interstitial H in amorphous In-W oxide (In:W = 5:1) (165-atom sample no. 5) was studied in HSE06 (relaxed in HSE06) + transition-state theory with r2SCAN prefactors (remark: a learned potential made the glass; the activation energy is too high, to judge by measurements on In-Ga-Zn oxides), where its effective activation energy of defect diffusion, charge state +1, 100 to 400 °C equals 1.00 eV and its Arrhenius pre-exponential of the diffusivity as log10(D0 in cm²/s), q = +1, T = 100–400 °C equals -1.6.